Computed values

At the HSE06 on r2SCAN geometries level, an O atom (bonded to 2 In and 1 Zn; 2.90 Å from the defect) at an O vacancy holding one H (charge +1; as H on metal; the missing O was bonded to 1 In, 2 Ga and 1 Zn; nearest metals Ga at 2.0 Å, Ga at 2.0 Å, Zn at 2.1 Å, In at 2.4 Å and Zn at 3.7 Å) in amorphous InGaZnO4 with a low mass density of 5.24 g cm⁻³ (remark: such values missed their lab check; a learned potential made the glass; the structure isn't a minimum in HSE06) shows a NQCC C_Q for ¹⁷O of 4.11 MHz.

According to r2SCAN, an O atom (bonded to 2 Ga and 2 Zn; 3.64 Å from the defect) at an O vacancy (charge +2; the missing O was bonded to 2 Ga and 2 Zn; nearest metals Ga at 2.2 Å, Ga at 2.4 Å, Zn at 2.5 Å, Zn at 2.7 Å and Ga at 3.0 Å) in amorphous Ga-Zn-O with Ga:Zn = 5:1 (remark: such values missed their lab check; a learned potential made the glass; includes a lasting rearrangement of the glass) has a NQCC C_Q for ¹⁷O of 3.68 MHz and an asymmetry parameter of the nuclear quadrupole interaction of 0.07.

According to r2SCAN, an O atom (bonded to 2 Ga and 1 Zn at 1.85 to 2.00 Å) in amorphous InGaZnO_x (In/Ga/Zn molar ratio 2/2/1) (defect-free, quenched sample 1) (remark: such values missed their lab check; a learned potential made the glass) has a NQCC C_Q for ¹⁷O of 5.15 MHz and an asymmetry parameter of the nuclear quadrupole interaction of 0.48.

At the LAK on r2SCAN geometries level, an O atom (bonded to 2 In and 2 Zn; 3.64 Å from the defect) at an O vacancy holding one H (charge +1; as H on metal; the missing O was bonded to 4 In; nearest metals In at 2.0 Å, In at 2.3 Å, In at 2.5 Å, In at 2.7 Å and In at 3.6 Å) in amorphous InGaZnO_x (In/Ga/Zn molar ratio 2/1/1) (remark: such values missed their lab check; a learned potential made the glass) shows a NQCC C_Q for ¹⁷O of -2.85 MHz.

At the r2SCAN level, an O atom (bonded to 1 In and 2 Ga at 1.81 to 2.12 Å) (the lower in coupling of 2 such) in amorphous In-Ga-O with In:Ga = 1:1 (defect-free, quenched sample 4) (remark: such values missed their lab check; a learned potential made the glass) shows a NQCC C_Q for ¹⁷O of 4.05 MHz and an asymmetry parameter of the nuclear quadrupole interaction of 0.57.

At the LAK on r2SCAN geometries level, an O atom (bonded to 2 In and 1 Ga; 3.99 Å from the defect) at an O vacancy holding two H (charge 0; as two H on metals; the missing O was bonded to 1 In and 3 Zn; nearest metals Zn at 1.9 Å, Zn at 1.9 Å, In at 2.1 Å, Zn at 2.2 Å and In at 3.6 Å) in amorphous InGaZnO_x (In/Ga/Zn molar ratio 5/1/6) (remark: such values missed their lab check; a learned potential made the glass) shows a NQCC C_Q for ¹⁷O of 2.44 MHz.

At the LAK on r2SCAN geometries level, an O atom (bonded to 2 Ga and 2 Zn at 1.84 to 2.46 Å) in amorphous Ga-Zn-O with Ga:Zn = 1:1 (defect-free, quenched sample 1) (remark: such values missed their lab check; a learned potential made the glass; the sign means little, as η is near 1) shows a NQCC C_Q for ¹⁷O of 1.99 MHz.

According to HSE06 on r2SCAN geometries, an O atom (bonded to 2 In and 2 Zn at 1.95 to 2.30 Å) in amorphous InGaZnO_x (In/Ga/Zn molar ratio 3/1/2) (defect-free, quenched sample 3) (remark: such values missed their lab check; a learned potential made the glass; the sign means little, as η is near 1) has a NQCC C_Q for ¹⁷O of 2.66 MHz.

According to r2SCAN, an O atom (bonded to 2 In and 2 Zn; 2.81 Å from the defect) at interstitial H (charge -1; as H on metal; nearest metals Zn at 1.7 Å, In at 2.0 Å, Zn at 2.5 Å, Ga at 3.1 Å and Zn at 3.1 Å) in amorphous In-Ga-Zn oxide (In:Ga:Zn = 1:1:2) (remark: such values missed their lab check; a learned potential made the glass; usually not the lowest form at this charge) has a NQCC C_Q for ¹⁷O of 0.85 MHz and an asymmetry parameter of the nuclear quadrupole interaction of 0.86.

According to LAK on r2SCAN geometries, an O atom (bonded to 4 In; 3.31 Å from the defect) at interstitial H (charge -1; as H on metal; nearest metals In at 1.9 Å, Zn at 2.0 Å, In at 2.0 Å, Ga at 3.2 Å and In at 3.5 Å) in amorphous InGaZnO_x (In/Ga/Zn molar ratio 4/1/1) (remark: such values missed their lab check; a learned potential made the glass; usually not the lowest form at this charge) has a NQCC C_Q for ¹⁷O of 2.44 MHz.

According to r2SCAN, an O atom (bonded to 2 In and 1 Zn; 3.27 Å from the defect) at interstitial H (charge -1; as a hydroxyl; nearest metals Zn at 2.2 Å, In at 2.4 Å, Zn at 2.5 Å, In at 2.6 Å and Zn at 2.6 Å) in amorphous In-Zn oxide (In:Zn = 1:3) (remark: such values missed their lab check; a learned potential made the glass; it may ionize in a larger cell; metals trap two of the electrons, and in HSE06 such forms are almost never as stable as charge +1; includes a lasting rearrangement of the glass) has a NQCC C_Q for ¹⁷O of 5.24 MHz and an asymmetry parameter of the nuclear quadrupole interaction of 0.09.

According to HSE06 on r2SCAN geometries, an O atom (bonded to 1 Ga and 3 Zn at 1.87 to 2.08 Å) in amorphous InGaZnO_x (In/Ga/Zn molar ratio 1/3/2) (defect-free, quenched sample 3) (remark: such values missed their lab check; a learned potential made the glass) has a NQCC C_Q for ¹⁷O of 2.72 MHz.

At the HSE06 on r2SCAN geometries level, an O atom (bonded to 2 In and 2 Zn at 1.93 to 2.24 Å) in amorphous In-Zn oxide (In:Zn = 1:1) (defect-free, quenched sample 4) (remark: such values missed their lab check; a learned potential made the glass) shows a NQCC C_Q for ¹⁷O of -1.92 MHz.

According to LAK on r2SCAN geometries, an O atom (bonded to 3 Ga; 3.45 Å from the defect) at an O vacancy holding two H (charge +2; as one H on metal and a hydroxyl; the missing O was bonded to 3 Ga; nearest metals Ga at 1.8 Å, Ga at 1.9 Å, Ga at 2.2 Å, Ga at 2.8 Å and Ga at 2.9 Å) in amorphous Ga2O3 (remark: such values missed their lab check; a learned potential made the glass) has a NQCC C_Q for ¹⁷O of 5.73 MHz.

At the LAK on r2SCAN geometries level, an O atom (bonded to 4 In at 2.08 to 2.28 Å) in amorphous In-Ga oxide (In:Ga = 3:1) (defect-free, quenched sample 1) (remark: such values missed their lab check; a learned potential made the glass) shows a NQCC C_Q for ¹⁷O of 1.67 MHz.

At the r2SCAN level, an O atom (bonded to 2 Ga and 1 Zn at 1.86 to 2.04 Å) in amorphous Ga-Zn-O with Ga:Zn = 2:1 (defect-free, quenched sample 1) (remark: such values missed their lab check; a learned potential made the glass) shows a NQCC C_Q for ¹⁷O of 4.11 MHz and an asymmetry parameter of the nuclear quadrupole interaction of 0.17.

According to r2SCAN, an O atom (bonded to 3 In and 1 Zn; 3.45 Å from the defect) at interstitial H (charge -1; as a hydroxyl; nearest metals In at 2.6 Å, In at 2.8 Å, Zn at 2.8 Å, In at 2.9 Å and Zn at 3.0 Å) in amorphous InGaZnO_x (In/Ga/Zn molar ratio 4/2/3) (remark: such values missed their lab check; a learned potential made the glass; it may ionize in a larger cell; metals trap two of the electrons, and in HSE06 such forms are almost never as stable as charge +1) has a NQCC C_Q for ¹⁷O of -1.75 MHz and an asymmetry parameter of the nuclear quadrupole interaction of 0.56.

According to r2SCAN with semicore states, an O atom (bonded to 3 Ga and 1 Zn at 1.89 to 2.29 Å) in amorphous InGaZnO_x (In/Ga/Zn molar ratio 1/4/1) (defect-free, quenched sample 1) (remark: such values missed their lab check; a learned potential made the glass) has a NQCC C_Q for ¹⁷O of -4.30 MHz.

According to r2SCAN, an O atom (bonded to 4 Zn; 3.19 Å from the defect) at interstitial H (charge +1; as a hydroxyl; nearest metals Zn at 2.5 Å, Zn at 2.5 Å, Zn at 2.6 Å, Zn at 2.7 Å and Zn at 2.8 Å) in amorphous In-Zn oxide (In:Zn = 1:5) (remark: such values missed their lab check; a learned potential made the glass; includes a lasting rearrangement of the glass) has a NQCC C_Q for ¹⁷O of 3.30 MHz and an asymmetry parameter of the nuclear quadrupole interaction of 0.62.

At the HSE06 on r2SCAN geometries level, an O atom (bonded to 3 In and 1 Ga; 3.92 Å from the defect) at interstitial H (charge -1; as a hydroxyl; nearest metals In at 2.4 Å, In at 2.6 Å, In at 2.7 Å, In at 2.8 Å and Ga at 3.1 Å) in amorphous In-Ga-O with In:Ga = 2:1 (remark: such values missed their lab check; a learned potential made the glass; metals trap two of the electrons, and in HSE06 such forms are almost never as stable as charge +1) shows a NQCC C_Q for ¹⁷O of -2.21 MHz.

At the r2SCAN level, an O atom (bonded to 1 In, 1 Ga and 2 Zn; 2.90 Å from the defect) (the lower in coupling of 2 such) at an O vacancy (charge 0; the missing O was bonded to 1 In, 1 Ga and 1 Zn; nearest metals Ga at 1.5 Å, Zn at 1.6 Å, In at 2.2 Å, Zn at 3.3 Å and Zn at 3.4 Å) in amorphous InGaZnO_x (In/Ga/Zn molar ratio 2/1/2) (remark: such values missed their lab check; a learned potential made the glass) shows a NQCC C_Q for ¹⁷O of 2.00 MHz and an asymmetry parameter of the nuclear quadrupole interaction of 0.81.

At the LAK on r2SCAN geometries level, an O atom (bonded to 3 In and 1 Ga; 3.12 Å from the defect) at interstitial H (charge +1; as a hydroxyl; nearest metals In at 2.6 Å, In at 2.6 Å, In at 2.8 Å, In at 2.9 Å and In at 3.1 Å) in amorphous InGaZnO_x (In/Ga/Zn molar ratio 3/1/1) (remark: such values missed their lab check; a learned potential made the glass) shows a NQCC C_Q for ¹⁷O of -2.90 MHz.

According to r2SCAN, an O atom (bonded to 3 In; 3.38 Å from the defect) at an O vacancy (charge 0; the missing O was bonded to 4 In; nearest metals In at 1.6 Å, In at 1.8 Å, In at 2.4 Å, In at 2.5 Å and In at 3.7 Å) in amorphous In2O3 (a-In2O3) (remark: such values missed their lab check; a learned potential made the glass) has a NQCC C_Q for ¹⁷O of 4.94 MHz and an asymmetry parameter of the nuclear quadrupole interaction of 0.15.

At the r2SCAN level, an O atom (of a hydroxyl; neighbours Ga at 1.89 Å (which has 4 O), Ga at 2.00 Å (5 O); H at 0.967 Å; 0.97 Å from the defect) at interstitial H (charge +1; as a hydroxyl; nearest metals Ga at 2.5 Å, Ga at 2.5 Å, Ga at 2.7 Å, Ga at 2.8 Å and Ga at 3.1 Å) in amorphous In-Ga-O with In:Ga = 1:5 (remark: such values missed their lab check; a learned potential made the glass; the sign means little, as η is near 1) shows a NQCC C_Q for ¹⁷O of 7.30 MHz and an asymmetry parameter of the nuclear quadrupole interaction of 0.96.

According to r2SCAN, an O atom (bonded to 3 Zn; 1.53 Å from the defect) at interstitial H (charge +1; as a hydroxyl; nearest metals Zn at 2.3 Å, Zn at 2.4 Å, In at 2.4 Å, Zn at 2.4 Å and In at 2.8 Å) in amorphous In-Zn-O with In:Zn = 1:2 (remark: such values missed their lab check; a learned potential made the glass) has a NQCC C_Q for ¹⁷O of 3.42 MHz and an asymmetry parameter of the nuclear quadrupole interaction of 0.42.

At the HSE06 on r2SCAN geometries level, an O atom (bonded to 3 Zn; 3.26 Å from the defect) at an O vacancy holding one H (charge +1; as H on metal; the missing O was bonded to 4 Zn; nearest metals Zn at 1.7 Å, Zn at 2.1 Å, Zn at 2.7 Å, Zn at 2.7 Å and Ga at 3.2 Å) in amorphous Ga-Zn-O with Ga:Zn = 1:5 (remark: such values missed their lab check; a learned potential made the glass) shows a NQCC C_Q for ¹⁷O of 4.65 MHz.

At the HSE06 on r2SCAN geometries level, an O atom (bonded to 4 In; 3.79 Å from the defect) at an O vacancy holding one H (charge +1; as H on metal; the missing O was bonded to 2 In and 1 Zn; nearest metals Zn at 1.8 Å, In at 2.0 Å, In at 2.3 Å, In at 3.3 Å and Zn at 3.5 Å) in amorphous InGaZnO_x (In/Ga/Zn molar ratio 2/1/3) (remark: such values missed their lab check; a learned potential made the glass) shows a NQCC C_Q for ¹⁷O of -1.53 MHz.

At the HSE06 on r2SCAN geometries level, an O atom (bonded to 1 In and 2 Ga; 3.63 Å from the defect) (the lower in coupling of 2 such) at an O vacancy holding two H (charge 0; as two H on metals; the missing O was bonded to 1 Ga and 3 Zn; nearest metals Zn at 1.7 Å, Zn at 1.9 Å, Zn at 1.9 Å, Ga at 2.4 Å and In at 3.5 Å) in amorphous InGaZnO_x (In/Ga/Zn molar ratio 1/2/1) (remark: such values missed their lab check; a learned potential made the glass; includes a lasting rearrangement of the glass) shows a NQCC C_Q for ¹⁷O of 6.13 MHz.

According to LAK on r2SCAN geometries, an O atom (bonded to 1 In and 3 Zn; 3.63 Å from the defect) at an O vacancy (charge +2; the missing O was bonded to 1 In, 1 Ga and 1 Zn; nearest metals In at 2.3 Å, Zn at 2.5 Å, Ga at 2.7 Å, In at 3.4 Å and In at 3.5 Å) in amorphous InGaZnO_x (In/Ga/Zn molar ratio 1/1/4) (remark: such values missed their lab check; a learned potential made the glass) has a NQCC C_Q for ¹⁷O of 2.85 MHz.

According to HSE06 on r2SCAN geometries, an O atom (bonded to 2 In and 1 Zn at 1.97 to 2.21 Å) in amorphous In-Zn-O with In:Zn = 2:1 (defect-free, quenched sample 2) (remark: such values missed their lab check; a learned potential made the glass) has a NQCC C_Q for ¹⁷O of 2.59 MHz.